Computed values

rev-vdW-DF2//r2SCAN+rVV10 predicts that the reaction Hf* + 4 F* + 2 NH3(g) → HfF4(NH3)2(g) at the added Hf atom (originally bonded to 6 F) on HfF4(100) with one added HfF4 unit (1.52 nm² cell) (remark: not checked against measurements) has a ΔE_rxn per atom removed (overall reaction) of -0.39 eV.
rev-vdW-DF2//r2SCAN+rVV10 predicts that the reaction Al* + 3 HCl(g) + 2 pyridine(g) → Al vacancy holding 3 H + AlCl3(py)2(g) (py = pyridine) at a top Al atom (originally bonded to 3 O) on bare a-Al2O3 slab (1.11 nm² cell) (remark: not checked against measurements; one patch of a glass that a learned potential made) has a ΔE_rxn per atom removed (overall reaction) of -4.25 eV.